1. HgMgAg2F6 (space group R-3, #148): DD-PBE0 theoretical energy band gap 4.74 eV
2. InCuSiSe4 (space group I-4, #82): r2SCAN density 4.917 g/cm³, mean NN distance 2.356 Å, lattice parameter along the a axis 5.834 Å, lattice parameter c 10.37 Å, mean distance d_avg of the 4 nearest atoms from the In site 2.616 Å
3. CdZnSe2 (space group P-4m2, #115): vdW-DF-C09 mean atomic volume 25.7 Å³ per atom
4. HgRb2GeSe4 (space group I-42m, #121), ε_biax = -1.5% in the (100) plane: rSCAN mean atomic volume 29.4 Å³ per atom
5. MgCdSTe (space group P3m1): r²SCAN+SOC mean atomic volume 29.1 Å³ per atom
6. Hf4CuZn (space group P4/mmm): r²SCAN+SOC mean atomic volume 19.0 Å³ per atom
7. LaZnGa (space group Ima2): rev-vdW-DF2 (remark: doubtful: it includes the strain energy of another functional's geometry) E_f -0.56 eV atom⁻¹
8. TiZrSi2 (space group Amm2, #38): PBEsol intrinsic resistivity at 300 K 14.4 uOhm cm
9. Al2CuSc (space group P4/mmm, #123): r2SCAN theoretical energy band gap 0.00 eV
10. SnMg2GeSe6 (space group R3, #146): r2SCAN lowest optical phonon frequency at Γ (imaginary shown as negative) 69.46 cm-1
11. Cu2K2SeS (space group C2/m, #12): LDA theoretical energy band gap 0.21 eV
12. Ta3NaCs2O9 (space group P-3m1, #164): PBEsol electron effective mass m* 0.43 mₑ